Calculated properties

formula  symmetry  system  method  remark  result
intermetallic CoFe  C2/m  Ni$_{\mathrm{Co}}$ center (8-fold site), 25% Ni  PBE  -  D(E) averaged from about 0.4 eV below to about 0.4 eV above E$_{F}$ 0.918 states/eV per atom; electron spin polarization in an energy window around E$_{F}$ -60.25 %; net spin magnetization integrated over the cell 16.51 μB; highest spin moment of any atom 2.702 μB
intermetallic Na$_{3}$AgIn$_{2}$  Fd-3m  neutral Na$_{\mathrm{In}}$ center, 24-atom cell  LDA  -  D(E) averaged from about 0.4 eV below to about 0.4 eV above E$_{F}$ 0.355 states/eV per atom
InAlO$_{3}$ (indium aluminum oxide)  R32  -  RPBE  doubtful  direction-averaged hole mass m$_{h}$ (harmonic mean) 1.845 m₀
Pt$_{8}$In$_{2}$As (platinum indium arsenide)  P4/mmm  Sn$_{\mathrm{In}}$ center, 1 in 8  PBEsol  -  substitution energy E$_{sub}$ -0.13 eV